According to DFT (r2SCAN), P on a Si site at the Σ5 (310)[001] symmetric tilt grain boundary of CaF2-type NiSi2 (substituting for Si 1.2 Å from the boundary plane, one solute atom per 0.92 nm²) (remark: not checked against measurements) has a solute segregation energy, referenced to a substitutional site in bulk NiSi2 (negative values favour segregation) of -0.43 eV.
At the DFT (r2SCAN) level, C substituting for Si at the coincidence interface of Si-terminated NiSi2(111) with Ti-terminated TiN(111) (substituting for Si 0.4 Å from the interface plane, one solute atom per 0.88 nm², matched at 7:12 surface cells, rotated by 10.9°, TiN strained by -2.8% and -2.8%) (remark: not checked against measurements; an idealized interface, with no sites tried inside the TiN) shows a solute segregation energy, referenced to a substitutional site in bulk NiSi2 (negative values favour segregation) of -1.14 eV.
According to DFT (PBEsol), S substituting for Si at the metastable form of the coincidence interface of Si-terminated NiSi2(111) with O-terminated α-quartz SiO2(0001) (one solute atom per 0.88 nm², matched at 7:4 surface cells, rotated by 19.1°, SiO2 strained by 2.4% and 2.4%) (remark: not checked against measurements; an idealized interface, with no sites tried inside the SiO2; the partner has distorted; the clean interface may be only metastable; the two sides sheared, so it depends on the coverage; the solute relaxes over 1 Å off that site) has a solute binding energy at the most stable site relative to a substitutional site in bulk NiSi2, negative if bound of -1.50 eV.